Calculated properties

zinc orthophosphate (Zn3(PO4)2) in No. 2, bands: hse06, direction: fastest, kelvin: 600, field: 100, length: 50 by ensemble Monte Carlo (on r2SCAN's valleys corrected by HSE06) => maximum of the electron velocity–field curve at 600 K 1.60 10⁷ cm/s, field E at which electron vd reaches 90% of v_max at 600 K 810 kV/cm, field Ep at the maximum of the 600 K electron velocity-field curve 1100 kV/cm, (v_peak − vd(2E_peak))/v_peak for electrons at 600 K 28 %, electron drift velocity at 100 kV/cm and 600 K 0.19 10⁷ cm/s, ensemble-averaged electron energy at a field of 100 kV/cm and a lattice temperature of 600 K 0.083 eV